DFT results

Task: estimate the r2SCAN+U result for the (010) surface of MgVO3 [Cmcm] (ending in O over MgV, from the bulk band edges).
Answer: ionization energy 6.24 eV

Q: What does r2SCAN with HSE06 band edges give for an interstitial H atom (H_i) in double perovskite SmSr2SbO6 (optimal growth conditions for forming the defect) (remark: further charges may be stable)?
A: The formation energy with Fermi level at valence band top (charge +1) is -1.83 eV and the formation energy with Fermi level at valence band top (charge -1) is 6.51 eV.

Q: What does r2SCAN meta-GGA give for an IrAs3(100) slab [Im-3, #204] (top layer half a plane of As, then As and Ir)?
A: The surface energy is 1.39 J/m2.

Q: What does r2SCAN meta-GGA give for Rh2MnLu [Fm-3m, #225]?
A: The magnetisation is 0.83 T and the spin polarisation at Fermi level is 28 %.